Formula; Symmetry; System; Method; Result
rhombohedral GeSb2Te4; R-3m, rhombohedral; point defect Sn_Sb, 1 in every 8 substituted; PBEsol; substitution energy -0.37 eV
cubic Li-Au-Cu-In compound LiAuCuIn; F-43m, cubic; (110) facet, film thickness 8.8 Å; PBE+D3; work function 3.73 eV